Calculated properties

Formula  Symmetry  Case  Method  Result
FePt2  -  film, in (10-10) orientation,, t ≈ 13 Å, outermost Fe atoms replaced with Ru  LDA  computed band gap 0.00 eV
Y3NiTe  P21/m  -  MACE-MPA-0 (machine-learned potential)  formation enthalpy -0.73 eV per atom
ThPtIn  P-62m  neutral Pt-on-Th antisite, 27-atom cell  r2SCAN  avg. 1NN radial relaxation around the defect (+ outward, − inward) 0.004 Å; displacement d_max of the most displaced host atom 0.266 Å
KTiPSe5(110) surface  C2/m  13.5 Å thin film  HISS  electron affinity (EA) 4.28 eV
HfTaGaC  P-3m1  -  SevenNet-0 (machine-learned potential)  G_VRH 54.40 GPa; E_Hill 143.8 GPa; C11 208.9 GPa; C12 92.06 GPa; C13 105.1 GPa; C33 188.2 GPa
CdZn2S2Te(11-20) surface  P3m1  6.1 Å thin film  WC  ionization potential (IP) 5.50 eV
W6Mo(001) surface  I4/mmm  11.0 Å thin film  EAM (force field)  specific surface energy 2.99 J/m2
Zn4Al3  P63/m  neutral Al antisite on the Zn site (next to 3 Al and 9 Zn), 28-atom supercell, Al-rich conditions  PET-MAD-S 1.6 (machine-learned potential)  formation enthalpy 0.25 eV
Hf3TiS8  R-3m  sheet, 1 layer  HSEsol+SOC  computed band gap 1.43 eV
Cd2SSe  Pmmn  neutral Se-on-S antisite, 32-atom cell, from the pure elements  r2SCAN  formation enthalpy 0.19 eV
Y5Rh2Pd  Fmmm  -  r2SCAN  lattice parameter along the a axis 10.57 Å; length of lattice vector b 10.57 Å; unit-cell parameter c 13.80 Å
Al4PAsSb2  Cm  (010) surface, 4.1 Å film  r2SCAN  electron affinity (EA) 3.65 eV